δ-WN, La_W center, 5.56% La by r²SCAN+rVV10+SOC -> density of states within about 0.4 eV of the Fermi level 0.248 states/eV per atom
Zr6CN4O in C2, No. 5 by GGA-PBEsol -> density of states within about 0.4 eV of the Fermi level 0.308 states/eV per atom, shear modulus (Hill average) 147.8 GPa, Young's modulus (Hill average) 369.9 GPa, highest zone-centre vibration of the computed cell 623.6 cm⁻¹, energy of mixing from Zr6C5O and Zr6N5O in the C2/m structure -21.46 meV/atom, Poisson's ratio (Hill average) 0.251
MgLaPd2 in R-3m, No. 166 by HSE -> density of states within about 0.4 eV of the Fermi level 0.387 states/eV per atom
cubic Laves phase LaAl2 in Fd-3m, No. 227, Sn_Al center, 1 in 32 by r²SCAN -> density of states within about 0.4 eV of the Fermi level 0.509 states/eV per atom
YC in C2/m, No. 12, neutral v_Y center (5-fold site), 24-atom cell by HSE -> density of states within about 0.4 eV of the Fermi level 0.397 states/eV per atom
Ir3Rh3Co10 in C2 by GGA-PBEsol -> density of states within about 0.4 eV of the Fermi level 1.499 states/eV per atom, spin polarisation near the Fermi level -12.38 %, largest spin moment on one atom 1.401 μB, energy of mixing from Rh3Co5 and Ir3Co5 in the I-4m2 structure -1.357 meV/atom
Fe5B2Si in I4/mcm, No. 140 by HSE -> density of states within about 0.4 eV of the Fermi level 0.272 states/eV per atom, spin polarisation near the Fermi level -28.16 %, largest spin moment on one atom 2.922 μB
SrZnSi in P6_3/mmc, No. 194, Ge_Si center, 1 in 8 by HSE12s -> density of states within about 0.4 eV of the Fermi level 0.169 states/eV per atom
Be3Nb in R-3m, neutral Nb vacancy (16-fold site), 48-atom cell by HSE -> density of states within about 0.4 eV of the Fermi level 0.263 states/eV per atom
La10Ge3As3 in P-62m, No. 189, Pb_Ge center, 1 in 6 by r²SCAN+rVV10+SOC -> density of states within about 0.4 eV of the Fermi level 0.907 states/eV per atom
anti-Th3P4-type Gd4Sb3, Sr_Gd center, 1 in 16 by GGA-PBEsol -> density of states within about 0.4 eV of the Fermi level 3.176 states/eV per atom, spin polarisation near the Fermi level -76.49 %, net spin moment of the cell 112.4 μB, largest spin moment on one atom 7.275 μB
CaPd4Al6 in P-6m2, No. 187 by M06-SX -> density of states within about 0.4 eV of the Fermi level 0.251 states/eV per atom
Zr3AlC2 MAX phase, Cd_Zr center (6-fold site), 1 in 18 by GGA-PBEsol -> density of states within about 0.4 eV of the Fermi level 0.345 states/eV per atom
TiMoB4 in P6/mmm, No. 191, neutral v_Mo center, 24-atom cell by r²SCAN+SOC -> density of states within about 0.4 eV of the Fermi level 0.275 states/eV per atom
Mg2Au3Ag4 in C2/m, No. 12 by GGA-PBEsol -> density of states within about 0.4 eV of the Fermi level 0.270 states/eV per atom
Co3Ni2Cu2 in R3m, No. 160, Ir_Co center (next to 9 Co and 3 Ni), 16.7% Ir by DFT-LDA -> density of states within about 0.4 eV of the Fermi level 1.133 states/eV per atom, spin polarisation near the Fermi level -48.47 %, net spin moment of the cell 10.08 μB, largest spin moment on one atom 1.593 μB
La5Ag3 in P4/mmm, Sr substituting for La (next to 8 Ag and 6 La), 1 in 20 by r²SCAN+SOC -> density of states within about 0.4 eV of the Fermi level 1.099 states/eV per atom
six-layer hexagonal BaRuO3 by BEEF-vdW -> density of states within about 0.4 eV of the Fermi level 0.677 states/eV per atom
2Ha-TaSe2, Zr_Ta center, 7.14% Zr by TM (remark: doubtful: the cells may differ in a second way, such as a distortion that only some of them made, so their differences needn't come from the stated change) -> density of states within about 0.4 eV of the Fermi level 0.598 states/eV per atom
U2Ir2In in P4/mbm, No. 127, Cd_In center, 1 in 6 by GGA-PBEsol -> density of states within about 0.4 eV of the Fermi level 2.295 states/eV per atom, spin polarisation near the Fermi level 18.90 %, largest spin moment on one atom 0.404 μB
NbW in P4/nmm, No. 129, neutral v_Nb center, 32-atom cell by GGA-PBEsol -> density of states within about 0.4 eV of the Fermi level 0.714 states/eV per atom
A15 V3Ir by WC -> density of states within about 0.4 eV of the Fermi level 0.852 states/eV per atom
rhombohedral BaBiO3 in R-3, Sr substituting for Bi (site 2 of 2), 1 in 8 by GGA-PBEsol -> density of states within about 0.4 eV of the Fermi level 0.100 states/eV per atom
ZrVN2 in I4_1/amd, No. 141 by GGA-PBEsol (remark: not the ground state) -> density of states within about 0.4 eV of the Fermi level 0.688 states/eV per atom, spin polarisation near the Fermi level 33.54 %, largest spin moment on one atom 0.826 μB